Simulation summary

Crystal  Case  Method  Remark  Spin density integrated over the atom's Voronoi cell [electrons]
diamond cubic Si  Os interstitial defect, charge +1, spin 1/2, about D2d symmetry, nucleus: Si with 4 Si at 2.35 to 2.36 Å, 4.53 Å from the atom with the most spin, mean of 4 alike  DD-PBE0 on HSE06 geometries  sensitive to the k-mesh  0.017